First-principles data

| formula | symmetry | case | theory | result | measured |
|---|---|---|---|---|---|
| hexagonal LaPt | P63/mmc, no. 194 | - | rSCAN | calculated band gap 0.00 eV | LaPt (Cmcm): band gap 0 eV (a metal, no gap) |
| In4B2As3Sb3 | P3m1 | - | r2SCAN meta-GGA | average volume per atom 26.7 Å^3/atom | - |
| L12 Pt3Cu | Pm-3m, no. 221 | - | r2SCAN+SOC | average volume per atom 14.4 Å^3/atom | - |
| trigonal PdNiAgIn2 | P3m1, no. 156 | - | DFT (PBEsol) | lowest zone-center optical phonon frequency (negative if imaginary) 85.47 cm^-1; ab-plane electron-phonon resistivity at 300 K 8.911 micro-ohm cm; phonon-limited resistivity along the c axis at 300 K 15.87 micro-ohm cm; electron-phonon mass enhancement parameter λ 0.371; 300 K electron mean free path 9.833 nm | - |
| cubic Sc2RuAl | Fm-3m, no. 225 | - | DFT (PBEsol) | electron-phonon mass enhancement parameter λ 0.325; 300 K electron mean free path 6.356 nm | - |
| orthorhombic TiVGe4 | F222, no. 22 | - | HSE06 hybrid DFT | Debye temperature (elastic) 501.0 K | - |
| monoclinic ordered Hf0.5Ti0.5GeSi | C2, no. 5 | - | HSE06 hybrid DFT | calculated band gap 0.00 eV | - |
| rhombohedral CdGaSbSe | R3m, no. 160 | (0001) biaxial strain, ε = -2% | PET-OMAD-S (machine-learned potential) | strain energy per atom 6.840 meV per atom; average in-plane stress (tensile positive) -2.002 GPa | - |